Computed values

Q: What does DFT-r2SCAN give for an O atom taking the place of an N dangling-bond atom backed by two Si and one Ga, near the interface of Si3N4 deposited on polar-face GaN (1.1 Å into amorphous Si3N4 from interface 1 (Ga face, (0001), of GaN)) (remark: one site in one model; not checked against measurements)?
A: The reaction energy for passivation exchanging atoms with gas-phase O2 and N2, Fermi level at mid-gap of GaN, exothermic negative is -3.85 eV.

Task: estimate the DFT-r2SCAN result for O substituted for the threefold-coordinated N of a dangling bond backed by three Ga, near the interface of Si3N4 with the polar faces of Al0.25Ga0.75N (N-face Al0.25Ga0.75N(000-1)/Si3N4, interface no. 2, 1.0 Å on the Al0.25Ga0.75N side) (remark: one site in one model; not checked against measurements).
Answer: reaction energy for passivation exchanging atoms with gas-phase O2 and N2, Fermi level at mid-gap of Al0.25Ga0.75N, exothermic negative -3.83 eV